DFT results

With PBEsol, we obtain for TlPb₆S₇ in R-3 a logarithmic average phonon frequency ω_log of 11.0 meV, an intrinsic London penetration depth of 105 nm, a coherence length ξ of the defect-free superconductor of 111 nm, a relative width of the superconducting gap distribution on the Fermi surface of 27 % and a λ⟨ω²⟩ of 125 meV². With PBEsol, we obtain for LaPt in Cmcm a logarithmic average phonon frequency ω_log of 8.6 meV, an intrinsic London penetration depth of 43 nm, a coherence length ξ of the defect-free superconductor of 4181 nm and a λ⟨ω²⟩ of 41 meV².